{"compound": "LaAuZn2Al", "space_group": "#44", "method": "r2SCAN+D3(BJ)", "density of electronic states g(E) within roughly 0.2 eV on either side of the Fermi level [states/eV per atom]": 0.534}
{"compound": "tantalum digermanide", "space_group": "#181", "system": "on the lattice of TaSi2", "method": "r2SCAN", "remark": "doubtful", "density of electronic states g(E) within roughly 0.2 eV on either side of the Fermi level [states/eV per atom]": 0.323}
{"compound": "BaSrCuAg", "space_group": "#216", "system": "on the lattice of BaSrPdAg", "method": "LDA", "density of electronic states g(E) within roughly 0.2 eV on either side of the Fermi level [states/eV per atom]": 0.724, "average Fermi velocity [10⁵ m/s]": 4.884}
{"compound": "Ti4SiCN2", "space_group": "Pmm2", "method": "PBEsol", "remark": "doubtful: the average over energy may be far from the value at the Fermi level itself, and can even change the other way", "density of electronic states g(E) within roughly 0.2 eV on either side of the Fermi level [states/eV per atom]": 0.466}
{"compound": "V4GaC2As", "space_group": "#187", "method": "LDA", "density of electronic states g(E) within roughly 0.2 eV on either side of the Fermi level [states/eV per atom]": 0.555}
{"compound": "CsCo2P2", "space_group": "I4/mmm", "system": "+0.8% uniaxial strain along [001]", "method": "PBEsol", "density of electronic states g(E) within roughly 0.2 eV on either side of the Fermi level [states/eV per atom]": 0.422, "strain energy [meV per atom]": 0.262, "uniaxial stress (tension positive) [GPa]": 0.611}
{"compound": "WZrS2Se2", "space_group": "P3m1", "system": "-0.8% biaxial strain in the (0001) plane", "method": "r2SCAN+rVV10", "density of electronic states g(E) within roughly 0.2 eV on either side of the Fermi level [states/eV per atom]": 0.256, "strain energy [meV per atom]": 1.885, "mean in-plane normal stress in the tension-positive convention [GPa]": -1.803}
{"compound": "Cu2PtIn", "space_group": "I4/mmm", "system": "on the lattice of Rh2PtIn", "method": "HISS+SOC", "density of electronic states g(E) within roughly 0.2 eV on either side of the Fermi level [states/eV per atom]": 0.261, "average Fermi velocity [10⁵ m/s]": 12.88}